Calculated properties

When titanium(IV) oxide (P2_1/m, monoclinic) is calculated with r2SCAN meta-GGA, the shear modulus of elasticity is 41 GPa and the elastic modulus is 100 GPa. Experimentally, TiO2 (phase not stated) has a shear modulus of 111 GPa and a Young's modulus of 287 GPa (single crystal).